Formula, Space group, Case, Theory, Remark, Result, experiment
Ti2HfCN2, Immm, "(010) surface, 4.4 Å film", r2SCAN, -, avg. NN distance r_NN 2.114 Å; distance between the top and bottom atomic planes of the slab 2.260 Å; closest atom–atom distance 2.090 Å, -
orthorhombic ClHfN, "Pmmn, orthorhombic", -, GLLB-SC, -, theoretical band-gap energy 3.8 eV, "ClHfN (β, R-3m): band gap = 3.5 eV (indirect, approximate)"
cubic CdO (110) surface, "F4̄3m, cubic", 9.1 Å film, PBEsol, -, E_vac − E_CBM 5.2 eV, -
cinnabar-type HgTe, -, "Sb atom occupying a Te lattice site, under +2.25% of biaxial strain in the (0001) plane, 1 in 12", PBEsol, -, unit cell dimension a 4.613 Å; lattice parameter c 9.895 Å; average bond length at the dopant site (2 nearest neighbors) 2.711 Å; relative change in volume per atom -0.854 %, -
monoclinic Ag₃BiIn₂O₆, "C2/m, monoclinic", -, r2SCAN, doubtful: it includes the strain energy of another functional's geometry, E_f -1.1 eV/atom, -
tetragonal Co₆TaTi, "P4/mmm, tetragonal", -, rSCAN, -, N(E) within ~0.4 eV of E_F 0.967 states/eV per atom, -
rock-salt BaS (001) surface, -, 16.1 Å film, PBE+D3(BJ), -, E_vac − E_CBM 2.2 eV, "BaS (cubic, Fm-3m): electron affinity = 0.84 eV (800 K)"
Mg4SnPbP4, I-42m, -, PBE, doubtful: the cell and its end members may not have kept one structure, alloy formation enthalpy from the P4̄m2 parent compounds Mg₂PbP₂ and Mg₂SnP₂ 2.012 meV atom⁻¹, -
W2MoSi6, C222, "(001) surface, 6.6 Å film", PW91, -, work function Φ 4.3 eV, -
orthorhombic ordered NbAs₀.₅P₀.₅ (010) surface, "Imm2, orthorhombic", 6.9 Å film, PET-MAD-S 1.6 (machine-learned potential), -, surface formation energy 2.5 J m-2, -
hexagonal MoSSe, "P6₃mc, hexagonal", "2D form, 1 layer", PBE+D3(BJ), doubtful, ionization energy 5.2 eV, -
InAlTe3, R-3, "(0001) surface, 19.5 Å film", PBE+D3(BJ), -, theoretical band-gap energy 0.2 eV, -
Sb4Se3Te3, C2/m, -, MACE-MPA-0 (machine-learned potential), -, bulk modulus B 15 GPa, -
monoclinic AgTaW₃ (010) surface, "Cm, monoclinic", 9.1 Å film, PBEsol, -, surface formation energy 2.7 J m-2, -
tetragonal GeNiPd, "P4/nmm, tetragonal", "neutral Ge-site vacancy, 24-atom cell, from the pure elements", PET-OMat-S (machine-learned potential), -, E_f 2.4 eV, -
monoclinic BiSb₃Se₂Te₄, "Cm, monoclinic", -, SevenNet-l3i5+D3(BJ) (machine-learned potential), -, V/N 30 Å3/atom, -
cubic AgIr₃, "Pm3̄m, cubic", -, PBEsol, -, N(E) within ~0.4 eV of E_F 1.495 states/eV per atom, -
W2S3Se, Pmn21, "sheet, 1 layer", PBE+D3(BJ), doubtful, ionization energy 5.7 eV, -
AlInCO, P3m1, -, PW91, doubtful, Fermi-surface average of v_F 3.928 10⁵ m/s, -
B3 MgSe (110) surface, -, 8.4 Å film, PET-OMAD-S (machine-learned potential), -, surface formation energy 0.5 J m-2, -
monoclinic Ge₂Se₃Sn₂Te, "Cm, monoclinic", -, HSE06, doubtful: it includes the strain energy of another functional's geometry, alloy formation enthalpy from the Pm parent compounds SnGeTe₂ and SnGeSe₂ -4.661 meV atom⁻¹, -
cubic ordered In₀.₅Ga₀.₅, "Pm3̄m, cubic", "Al atom occupying a Ga lattice site, 1 in 16", PBEsol, -, unit cell dimension a 3.529 Å; average bond length at the dopant site (8 nearest neighbors) 3.041 Å; relative change in volume per atom -0.140 %, -
TaMo3Se8, Cm, "sheet, 2 layers", r²SCAN+D3(BJ), -, avg. NN distance r_NN 2.532 Å; thickness d from the bottommost to the topmost atom 9.764 Å; mean spacing of neighbouring layers 6.397 Å, -
Pt (110) surface, -, 9.7 Å film, PBEsol, -, N(E) within ~0.2 eV of E_F 1.817 states/eV per atom, -